Computed values

compound; case; functional; remark; energetically favored charge state with the Fermi level at the top of the valence band of amorphous InGaZnO4 [e]; defect charge state with the Fermi level at the conduction band edge of amorphous InGaZnO4 [e]
N_O+H near the a-SiO2/a-InGaZnO4 interface (model 2); a-InGaZnO4 side of interface 1, d = 1.5 Å; r²SCAN; "one site in one model; shallow levels aren't counted; the passivant doesn't stay bonded at the defect; a nearby site is lower; a lower state of another sort isn't counted; includes a wider rearrangement of the stack; its depth differs with its charge"; 4; 0.00